Simulation summary

| crystal | case | functional | remark | mean W-O bond length between added atoms and the substrate [Å] |
|---|---|---|---|---|
| bcc W(100) with 16.2 × 10¹⁴ atoms/cm² of randomly deposited O after a post-deposition anneal | mean value from 2 model surfaces, 161 Å² per periodic surface cell | DFT-r2SCAN | the bare face reconstructs in this cell | 2.01 |
| bcc W(110) under a thin melt-quenched SiO2 layer deposited with about 4 extra O atoms per nm² | 44 atoms/nm² layer, averaged over 2 samples, 114 Å² surface cell | DFT-r2SCAN | a learned potential made the layer | 2.12 |